Within r2SCAN+rVV10, a top Hf atom (originally bonded to 6 F) carrying 2 CH3 (the surface has 2 F fewer) on HfF4(-111) (1.78 nm² cell) is found to have a q_Bader(Hf) of 2.65 e, a total net charge on the ligands (Bader) of -1.06 e, a displacement of the Hf atom away from the surface of 0.04 Å, a shortest Hf–surface bond length of 2.06 Å and a residual coordination number of the Hf atom to the surface of 4.